{"formula": "Ca2NiN2", "sg": "C2/m", "case": "+1% uniaxial strain along [010], other dimensions held", "xc": "PBEsol+DMFT", "theoretical Eg [eV]": 0.00}
{"formula": "FePt2Ni", "sg": "P2/m", "xc": "SCAN+rVV10", "theoretical Eg [eV]": 0.00}